Computed values

HISS run on NbNiAs in Pnma, (100) surface, 12.5 Å film finished: mean density of states in a window of roughly ±0.2 eV centred on EF = 0.437 states/eV per atom
vdW-DF2 run on Ti5Pd3 (1 1 0) surface in P4/mmm, #123, 10.2 Å thin film finished: mean density of states in a window of roughly ±0.2 eV centred on EF = 1.119 states/eV per atom
HSE06 run on full-Heusler MnCo2Al (1 1 0) surface, 4.0 Å thin film finished: mean density of states in a window of roughly ±0.2 eV centred on EF = 0.382 states/eV per atom, spin polarization near EF = -18.68 %, largest local spin magnetic moment μ_spin = 3.687 μ_B
r2SCAN run on HfPdSi in P-62m, #189 finished: mean density of states in a window of roughly ±0.2 eV centred on EF = 0.358 states/eV per atom
rev-vdW-DF2 run on Sr2Ag2Ge in C2/c, #15 finished: mean density of states in a window of roughly ±0.2 eV centred on EF = 0.254 states/eV per atom
r2SCAN run on LaMnRuP2 (1 0 0) surface in I-4m2, #119, 6.0 Å thin film finished: mean density of states in a window of roughly ±0.2 eV centred on EF = 0.543 states/eV per atom, spin polarization near EF = -15.13 %, largest local spin magnetic moment μ_spin = 3.156 μ_B
SG4 run on CaAu2Al in R-3m, #166 finished: mean density of states in a window of roughly ±0.2 eV centred on EF = 0.455 states/eV per atom, average vF = 7.903 10⁵ m/s
LDA run on Heusler ScPd2Sn finished: mean density of states in a window of roughly ±0.2 eV centred on EF = 0.502 states/eV per atom, average vF = 4.848 10⁵ m/s
r2SCAN run on AuAsTe in C2/m, (100) surface, 11.5 Å film finished: mean density of states in a window of roughly ±0.2 eV centred on EF = 0.136 states/eV per atom
MGGAC run on BaLaTe2 in R-3m, #166 finished: mean density of states in a window of roughly ±0.2 eV centred on EF = 0.504 states/eV per atom, average vF = 5.052 10⁵ m/s
r2SCAN+SOC run on Ta8Sn (1 0 0) surface in I4/mmm, #139, 4.9 Å thin film finished: mean density of states in a window of roughly ±0.2 eV centred on EF = 0.722 states/eV per atom
r2SCAN run on vanadium tetraphosphide (0 0 1) surface in C2/c, #15, 8.1 Å thin film finished: mean density of states in a window of roughly ±0.2 eV centred on EF = 0.532 states/eV per atom
rev-vdW-DF2 run on ScTaGa in P4/nmm, #129 finished: mean density of states in a window of roughly ±0.2 eV centred on EF = 0.556 states/eV per atom
v2-sregTM run on CaAu2GaAl in I-4m2, #119 finished: mean density of states in a window of roughly ±0.2 eV centred on EF = 0.464 states/eV per atom
PBEsol run on RbAgGaF6 in C2, #5 finished: mean density of states in a window of roughly ±0.2 eV centred on EF = 0.625 states/eV per atom, G_VRH = 11.36 GPa, VRH Young's modulus = 30.19 GPa, VRH Poisson's ratio = 0.329, polycrystalline P-wave velocity = 3.367 km/s, transverse sound velocity vt of the polycrystalline aggregate = 1.700 km/s
PBEsol run on HfPdCu in I4mm finished: mean density of states in a window of roughly ±0.2 eV centred on EF = 0.397 states/eV per atom, average vF = 4.937 10⁵ m/s
optPBE-vdW run on YNi4Sn6 in I-42m, (100) surface, 10.1 Å film finished: mean density of states in a window of roughly ±0.2 eV centred on EF = 0.581 states/eV per atom
HSE06 run on Ta5Nb4Pd in P4/mmm, #123 finished: mean density of states in a window of roughly ±0.2 eV centred on EF = 0.902 states/eV per atom
HSE06 run on VAu in P21/m, (100) surface, 5.5 Å film finished: mean density of states in a window of roughly ±0.2 eV centred on EF = 0.657 states/eV per atom
r2SCAN run on NiFe2Se4 (1 1 0) surface in C2/m, #12, 9.9 Å thin film (remark: doubtful) finished: mean density of states in a window of roughly ±0.2 eV centred on EF = 0.421 states/eV per atom, spin polarization near EF = 41.43 %, largest local spin magnetic moment μ_spin = 3.271 μ_B
HSE06 run on Co4Zn (1 1 0) surface in I4/m, #87, 7.8 Å thin film (remark: doubtful: the run may have ended in a false, metastable or unconverged electronic or spin state) finished: mean density of states in a window of roughly ±0.2 eV centred on EF = 0.242 states/eV per atom, spin polarization near EF = -9.05 %, largest local spin magnetic moment μ_spin = 2.103 μ_B
r2SCAN+SOC run on CaY2Cu6 (10-10) surface in P6/mmm, #191, 12.5 Å thin film (remark: doubtful) finished: mean density of states in a window of roughly ±0.2 eV centred on EF = 0.592 states/eV per atom
rVV10 run on ZrTi3Se8 in R-3m, #166, sheet, layer count 1 finished: mean density of states in a window of roughly ±0.2 eV centred on EF = 0.188 states/eV per atom
LDA (VWN) run on GdP in Fm-3m, (110) surface, 10.0 Å film finished: mean density of states in a window of roughly ±0.2 eV centred on EF = 0.329 states/eV per atom, largest local spin magnetic moment μ_spin = 6.969 μ_B